DFT results

AgIn$_{2}$SbTe$_{2}$ [I-4m2, #119], (0 0 1) facet; r²SCAN+rVV10; semilocal EA: 4.77 eV; VBM depth below vacuum (semi-local functional): 4.89 eV